DFT results

We ran r²SCAN on RhIr₅ (Amm2, orthorhombic) and found that its density of states within about 0.4 eV of the Fermi level is 1.219 states/eV per atom. We ran HSE on the (10-10) surface of Y3NiCu2Al3 (P-62m) (12.0 Å film) (remark: doubtful: it includes the strain energy of another functional's geometry) and found that its surface energy is 1.43 J/m². When ZrAu2Ga (Fm-3m) is calculated with GGA-PBEsol, the volume is 17.8 Å³ per atom. We ran MS-B86bl on a (110) slab of In₅S₇ (C2/m, monoclinic) (10.8-Å-thick slab) and found that its density of states within about 0.2 eV of the Fermi level is 0.242 states/eV per atom. We ran BLYP on the (110) surface of V2Pt3Zn (P4/mmm) (7.7 Å film) and found that its density of states within about 0.2 eV of the Fermi level is 1.040 states/eV per atom. We ran HISS on a (001) slab of CmAs (Fm-3m, cubic) (14.5-Å-thick slab) and found that its magnetic moment is 3.50 μB per atom. We ran MS-PBEl on a (010) slab of Ag₄Pd₃ (Immm, orthorhombic) (9.9-Å-thick slab) and found that its work function is 4.56 eV. When Ni₂PtMo (Pnma, orthorhombic) is calculated with r²SCAN, the lattice constant a is 9.258 Å, the lattice constant b is 4.305 Å and the lattice constant c is 5.149 Å.